First-principles data

Task: estimate the r²SCAN result for monoclinic Sc4AsTeSeS [P2/m, #10] (keeping the Sc4SbTeSeS lattice).
Answer: mean distance to the nearest neighbour 2.716 Å and mean distance from the As site to its 6 nearest neighbours 2.744 Å